DFT results

crystal; symmetry; theory; density of states within about 0.4 eV of the Fermi energy [states/eV per atom]
La2Ir4CuP3; No. 115; rev-vdW-DF2; 0.441